DFT results

Ba2FeNbO6 (Amm2), no spin | DFT-PBEsol (remark: doubtful) | DOS near E_F (about ±0.4 eV): 0.588 states/eV per atom
TiTaS3Te (P3m1), 0.5 GPa | r2SCAN+D3(BJ) | unit-cell parameter a: 3.448 angstrom | cell length c: 12.32 angstrom | mass density: 5.924 g/cm3 | ⟨d_NN⟩: 2.492 angstrom | ⟨d_NN⟩ (Ti site, 3-fold coordination): 2.373 angstrom